Computed values

Q: What does r2SCAN give for trigonal potassium calcium iridium hydride (K3CaIrH6) in P312?
A: The E_form is -0.40 eV per atom.

Task: estimate the r²SCANh result for triclinic lithium nickel iron oxide (Li4Ni3FeO8) in P-1.
Answer: E_form -1.71 eV per atom

Q: What does r²SCAN+rVV10 give for orthorhombic indium(I) bromide (InBr) in Cmcm?
A: The E_form is -0.74 eV per atom.
As measured, it has a formation enthalpy of -175.3 kJ/mol (298 K).

Q: What does r2SCAN give for L12 Pt3Zn?
A: The E_form is -0.36 eV per atom.

Task: estimate the r²SCAN+rVV10 result for tetragonal Ti-Cu-Ag compound Ti6Cu2Ag in I4/mmm.
Answer: E_form -0.09 eV per atom

Q: What does r²SCAN+rVV10 give for K2SiSb2 in Ibam?
A: The E_form is -0.40 eV per atom.

Q: What does r²SCAN+rVV10 give for orthorhombic SSe2Y2 in Immm?
A: The E_form is -2.24 eV per atom.

Task: estimate the r2SCAN result for rhombohedral samarium copper oxide (SmCuO2) in R-3m.
Answer: E_form -2.50 eV per atom